Calculated properties

Compound	Functional	Modulus of the imaginary harmonic frequency of the transition structure [cm^-1]	Breaking C-H bond length in the transition state [Å]	Breaking O-C bond length in the transition state [Å]	TS O-H bond distance (bond being made) [Å]
gas-phase reaction ZrCp(OiPr)3 → ZrCp(OH)(OiPr)2 + propene	PBE0-D3(BJ)	1833	1.318	2.009	1.332